compound & case & functional & remark & ¹⁷O quadrupolar coupling constant C_Q [MHz] & electric field gradient asymmetry parameter \\
\hline
InGaZnO$_{4}$ (amorphous) & O atom (bonded to 3 In and 1 Ga at 2.01 to 2.44 Å), undefected host, quenched structure no. 5 & r²SCAN & such values missed their lab check; a learned potential made the glass & 1.83 & 0.75 \\